Computed values

With MACE-MPA-0 (machine-learned potential), we obtain for AuBaNaSe$_{2}$ (P2/c, no. 13) (remark: without LO-TO splitting) an ω$_{max}$(Γ) of 224 cm-1.